First-principles data

Ba2CaRuSe6 (I4/m), +1.2% biaxial strain in the (001) plane / HSE06 / total magnetic moment per atom 0.00 μB/atom
CoMn2TaO6 (P1, no. 1) / PBEsol / total magnetic moment per atom 0.20 μB/atom
FeCo4Mn8 (C2/m, no. 12), at 8 GPa / HISS / total magnetic moment per atom 2.47 μB/atom
SrVO3 (P21/m, no. 11) / HSE06 / total magnetic moment per atom 0.20 μB/atom